Calculations on MeSO3H adsorbed on dried amorphous SiO2, with strained, exposed Si and 1.4 free OH per nm² (coverage 0.69 per nm², intact) with r2SCAN+rVV10 (remark: one small patch, and a learned potential made the glass; the surface is metastable, as it has a lower form; at best metastable, as a reacted form is lower in r2SCAN+rVV10) yield a surface deformation energy of 1.23 eV, an energy cost of distorting the adsorbate from its free geometry to its adsorbed geometry of 0.63 eV, an interaction term of the adsorption energy, with adsorbate and surface in their deformed geometries of -3.19 eV and a nonlocal dispersion contribution to the adsorption energy of -0.32 eV.
Calculations on ClF3 adsorbed on Si(111), with one H on each top Si atom (coverage 0.87 per nm², intact) with r2SCAN+rVV10 (remark: at best metastable, as a reacted form is lower in r2SCAN+rVV10) yield a surface deformation energy of 0.05 eV, an energy cost of distorting the adsorbate from its free geometry to its adsorbed geometry of 0.07 eV, an interaction term of the adsorption energy, with adsorbate and surface in their deformed geometries of -0.46 eV, a nonlocal dispersion contribution to the adsorption energy of -0.17 eV, a ΔE_ZPE on adsorption of 0.00 eV and a highest harmonic wavenumber of the adsorbate of 626 cm⁻¹.